Simulation summary

HSE06 gives triclinic In3GaAlSb5 (space group P1, No. 1) (Cm-type order, 42% pairs of dissimilar atoms) (remark: doubtful: it includes the strain energy of another functional's geometry) an energy relative to the Cm order with 37% unlike pairs of -1.008 meV/atom.